At the DFT (r2SCAN) level, an N vacancy with added F near the interface of Al2O3 on GaN(0001) (1.5 Å into the GaN from interface 1, the Ga face, (0001), of GaN against Al2O3) (remark: one site in one model; a metastable level in HSE06; the same calculation in HSE06 missed its lab check) shows a defect transition level (+2/+1) above EV of GaN of 1.98 eV and a defect transition level (+1/0) above EV of GaN of 1.25 eV.
According to HISS, oxygen vacancy near the interface of (11̄00)-oriented GaN with SiO₂ (5.4 Å into the amorphous SiO2 from interface 2, at a site bonded to 2 Si) (remark: one site in one model; a metastable level in HSE06; the same calculation in HSE06 missed its lab check) has a defect transition level (+2/+1) above EV of GaN of 1.33 eV and a defect transition level (+1/0) above EV of GaN of 0.69 eV.
According to TASK, V_N near the Si₃N₄/GaN interface on the polar faces of GaN (4.0 Å into the amorphous Si3N4 from interface 2, the N face, (000-1), of GaN against Si3N4, at a site bonded to 3 Si) (remark: one site in one model; a metastable level in HSE06; the defect moves or rebonds away from this site; the same calculation in HSE06 missed its lab check) has a defect transition level (0/-1) above EV of GaN of 2.01 eV.
At the DFT (r2SCAN) level, interstitial H near the interface of pseudomorphic Al0.25Ga0.75N on GaN(0001) (0.1 Å into the Al0.25Ga0.75N from interface 2, the N face, (000-1), of GaN against Al0.25Ga0.75N, bonded to 1 Ga + 1 N at charge +1, bonded to 1 Al + 2 Ga at charge -1) (remark: one site in one model; the same calculation in HSE06 missed its lab check) shows a defect transition level (+1/-1) above EV of GaN of 2.17 eV.